DFT-PBEsol run on B2Mn2Rh in Cmmm finished: DOS within ~0.2 eV of E_F = 0.787 states/eV per atom, spin polarisation near the Fermi level = 23.30 %, polycrystalline shear modulus in the Voigt-Reuss-Hill approximation = 138.0 GPa, E_VRH = 351.9 GPa, largest local magnetic moment (spin contribution) = 1.723 μB, polycrystalline Poisson's ratio ν (Hill average) = 0.275